Si (Fd-3m) with N on 0.463% of the Si sites (2.3×10²⁰ cm⁻³), periodic array of neutral dopants, at the undoped r2SCAN lattice, site symmetry 3m, no spin-orbit coupling | r²SCAN (remark: not checked against measurements; another form is close in energy, and other methods may prefer it) | N character at the bottom of the conduction band 1.3 % | spin splitting at the bottom of the conduction band (E_minority − E_majority) -0.045 eV